Simulation summary

formula	symmetry	system	method	refractive index at 589 nm	birefringence at 589 nm
NbOBr2F	Imm2	gap: HSE06, wavelength: 589, thickness: 500	r²SCAN with independent particles and HSE06's gap, at 589 nm	2.35	1.125
Sc2O2S	P63/mmc	gap: HSE06, wavelength: 589, thickness: 500	r²SCAN with independent particles and HSE06's gap, at 589 nm	2.45	0.035